Simulation summary

B20 ReSi / G0W0 from r2SCAN / τe at 2 eV (G₀W₀) 7.2 fs / G₀W₀ IMFP for 2 eV electrons 1.5 nm / G₀W₀ IMFP for 5 eV electrons 1.0 nm / hot-hole lifetime at 2 eV (G0W0) 4.6 fs / hole IMFP at 2 eV (G0W0) 1.5 nm
ZrCu3Si2 [C2/m] / r2SCAN+rVV10, for the best-conducting or the mean polarisation (remark: above a zero of ε1 at 1.25 eV that is too damped to count) / lowest plasmon energy (best-conducting or mean polarization) 17.73 eV
ordered In0.25Al0.75Te [P63mc] / DFT (r2SCAN) / calculated VBM–CBM gap 1.3 eV
ScAlCO [P63mc] / Boltzmann equation in r2SCAN / fractional contribution of intermode tunnelling to κph at room temperature from the phonon Boltzmann equation in r2SCAN 0.59 % / lattice thermal conductivity anisotropy ratio κ_max/κ_min at room temperature (BTE, r2SCAN) 1.17 / lattice thermal conductivity along the least conductive direction at room temperature (BTE, r2SCAN) 23.79 W/(m·K) / mean relative phonon linewidth at room temperature (r2SCAN) 0.9 % / Tr(κL)/3 (r2SCAN, T = 300 K) 26.4 W/(m·K)
InSiTe3 [R-3], carriers: electrons, per-atom: 0.05 / DFT (r2SCAN) / r2SCAN superconducting transition temperature at a doping of 0.05 electrons per atom 1.1 K / superconducting Tc from an anisotropic r2SCAN calculation with 0.05 extra electrons/atom 1.2 K / r2SCAN electron-phonon coupling constant λ at a doping of 0.05 electrons per atom 0.48 / ω_log (r2SCAN, electron doping of 0.05 e/atom) 9.9 meV
Ti6Ni7Al16 [Fm-3m] / DFT (r2SCAN) / ρ 4.64 g/cm3 / energy relative to competing phases -29 meV/atom / energy of cohesion 4.68 eV per atom / total density of states (TDOS) at EF 0.35 per eV per atom
NiSeO4 [Cmcm] / Boltzmann equation in r2SCAN+U / wave-like tunneling fraction of the lattice thermal conductivity at room temperature from the Boltzmann transport equation with r2SCAN+U 2.25 % / mean phonon Γ/ω at room temperature (r2SCAN+U BTE) 1.64 %
Zr4RhSi [Cmmm] / DFT (r2SCAN) / E_form -0.7 eV per atom